When a pair made of interstitial H and W incorporated on the Hf sublattice in hafnium zirconate (space group Pc, monoclinic) (C1-symmetric defect in the -1 charge state, polar orthorhombic host with alternating hafnium and zirconium (001) planes) is calculated with DFT (r2SCAN), the d(H–W) at the defect is 1.706 Å and the net spin magnetic moment is 2 Bohr magnetons.